Calculated properties

## bare cubic TaN(100), distorted, surface Ta atom (bonded to 5 N, and to F of the adsorbate; 0.5 Å below the adsorbate-free surface's top heavy atom; one of 2 alike) beside reacted XeF2 (split into Xe (on Ta) and 2 × F (on Ta)), coverage 0.65 per nm²
r²SCAN+rVV10 results
remark: the thin slab distorts; the surface is metastable, as it has a lower form; other products may be lower
minimum bond distance r_min(Ta–N): 2.19 angstrom
maximum Ta–N bond length: 2.33 angstrom
substrate–adsorbate bond distance d(Ta–F): 1.92 angstrom